Calculated properties

bare Cu(100) surface, ordered monolayer of the amine C18H39N (R-NH2 → RNH2*, R = octadecyl), 4.51 molecules per nm², 2 per cell by rev-vdW-DF2 (remark: not checked against measurements) -> ΔE_rxn per molecule (vs uncoated surface + gas, negative if favourable) -2.11 eV, ΔE_rxn per unit area (vs uncoated surface + gas, negative if exothermic) -9.5 eV/nm², work function of the surface without the monolayer 4.81 eV